[r²SCAN] BaNd2NiO5 [Immm, No. 71] (remark: without LO-TO splitting): top optical phonon = 684 cm-1
[r²SCAN] ZrSnO4 [Cmmm, No. 65] (remark: without LO-TO splitting): top optical phonon = 764 cm-1
[HSE] ZnMnGeO4 [Pnma, No. 62] (remark: without LO-TO splitting): top optical phonon = 783 cm-1
[r2SCAN+U] NiAsO3 [P-31m, No. 162] (remark: without LO-TO splitting): top optical phonon = 824 cm-1